Calculated properties

crystal & space group & case & method & static dielectric constant \\
\hline
MgInAlSe4 & I-4 & - & r²SCAN & 8 \\
ordered Mg0.6Zn0.4S & I-4m2 & - & r²SCAN & 7 \\
InMgO6SiY & R3 & - & LDA & 30 \\
AlBa2ClO3 & P4/nmm & - & r²SCAN & 15 \\
ordered Sr0.5Ca0.5MoO4 & I-4 & - & PBEsol & 11 \\
Rb2PdH4 & P42/mnm & - & PBEsol & 6 \\
Mg3ZnTe4 & I-42m & - & r²SCAN & 8 \\
SrPtTeO6 & P312 & -3% biaxial strain in the (0001) plane & r²SCAN & 8 \\